- (100)-oriented tetragonal Ag3MnSe4 surface [I-42m], 11.7 Å film: r²SCAN surface formation energy 0.25 J/m2
- (11-20)-oriented hexagonal CuBa2LiP2 surface [P-6m2], 6.4 Å film: HSE surface formation energy 0.76 J/m2
- Cd3Zn2S3Te2 [I-4m2], (100) surface, 4.2 Å film: PET-OMat-S+D3(BJ) (machine-learned potential) surface formation energy 0.40 J/m2
- Bi2AsSe [R-3m], (10-10) surface, 10.6 Å film: GGA-PBEsol surface formation energy 0.37 J/m2
- (11-20)-oriented hexagonal TlYSeTe surface [P-6m2], 4.2 Å film: r²SCAN surface formation energy 0.40 J/m2
- (110)-oriented monoclinic PdAg2O2 surface [C2/m], 11.3 Å film: r²SCAN surface formation energy 1.41 J/m2
- (110)-oriented tetragonal ordered Sr0.8Ca0.2O surface [I4/m], 5.6 Å film: rigid-ion Morse (force field) surface formation energy 0.93 J/m2
- Fe5Pt4Ni [Pmmm], (110) surface, 4.3 Å film: HSE (remark: doubtful: it includes the strain energy of another functional's geometry) surface formation energy 1.62 J/m2
- Ti2Pd2Sn [R-3m], (0001) surface, 4.7 Å film: r²SCAN surface formation energy 1.73 J/m2
- (010)-oriented monoclinic Sn2Pb2SeTe3 surface [C2/m], 11.1 Å film: MS1 (remark: doubtful: it includes the strain energy of another functional's geometry) surface formation energy 0.35 J/m2
- (001)-oriented orthorhombic Al2AuCa surface [Cmcm], 10.5 Å film: HSEsol (remark: doubtful: it includes the strain energy of another functional's geometry) surface formation energy 1.49 J/m2
- (100)-oriented orthorhombic AgAu2 surface [Cmcm], 10.2 Å film: EAM (force field) surface formation energy 1.02 J/m2
- (0001)-oriented trigonal Co9MoTa2 surface [P-3m1], 12.4 Å film: HSE (remark: doubtful: it includes the strain energy of another functional's geometry) surface formation energy 3.02 J/m2
- (010)-oriented monoclinic ordered In0.8Al0.2N surface [Cm], 5.1 Å film: HSE surface formation energy 1.62 J/m2
- (100)-oriented tetragonal SnGaPd2Sr surface [P4/nmm], 6.9 Å film: GGA-PBEsol surface formation energy 0.97 J/m2
- (10-10)-oriented hexagonal Zn3Ir2Ti3 surface [P-62m], 18.1 Å film: GGA-PBEsol surface formation energy 2.41 J/m2
- (10-10)-oriented hexagonal IrLa surface [P6_3/mmc], 11.5 Å film: vdW-DF-cx (remark: doubtful: it includes the strain energy of another functional's geometry) surface formation energy 1.40 J/m2
- (110)-oriented tetragonal Rh8Ti surface [I4/mmm], 22.8 Å film: HSE (remark: doubtful: it includes the strain energy of another functional's geometry) surface formation energy 2.37 J/m2
- (010)-oriented orthorhombic RuW2HfO8 surface [Cmm2], 6.9 Å film: HSE (remark: doubtful: it includes the strain energy of another functional's geometry) surface formation energy 1.20 J/m2
- (101)-oriented tetragonal ordered YGa0.2Al0.8 surface [P4/mmm], 10.5 Å film: HSE (remark: doubtful: it includes the strain energy of another functional's geometry) surface formation energy 1.37 J/m2
- (110)-oriented L21 InCu2Zr surface, 6.7 Å film: SG4 (remark: doubtful: it includes the strain energy of another functional's geometry) surface formation energy 1.72 J/m2
- (010)-oriented monoclinic InRbP surface [C2/m], 8.3 Å film: r2SCAN+rVV10+SOC surface formation energy 0.62 J/m2
- (0001)-oriented trigonal AuPt2 surface [P-3m1], 20.9 Å film: r²SCAN surface formation energy 1.47 J/m2
- SrMn2F6 [P-31m], (10-11) surface, 3.5 Å film: r²SCAN surface formation energy 0.49 J/m2